Calculated properties

formula	symmetry	case	method	result
BaSe3	C2/m	-	rev-vdW-DF2	frequency of the lowest Γ-point optical mode (negative values denote imaginary frequencies) -149.0 1/cm
VZnAl2	I-4m2	-	optPBE-vdW	ΔHf -0.16 eV per atom
Ga3B2P5	Imm2	-	MS1	reciprocal of the direction-averaged inverse hole effective mass 0.379 m_0
InSnSb	P3m1	ε_[0001] = -0.75%, uniaxial	r²SCAN	calculated band-gap energy 0.00 eV